Calculated properties

## zircon-type ThGeO4
DFT-r2SCAN results
formation enthalpy: -3.0 eV/atom

## Pa4S7O (P-43m, cubic)
DFT (LDA) results
remark: doubtful: it includes the strain energy of another functional's geometry
formation enthalpy: -1.9 eV/atom

## PdSe (P63/mmc, hexagonal)
AM05 results
remark: doubtful: it includes the strain energy of another functional's geometry
formation enthalpy: -0.3 eV/atom

## AuCu3Sn4 (Cmce)
PET-OMat-S (machine-learned potential) results
formation enthalpy: -0.1 eV/atom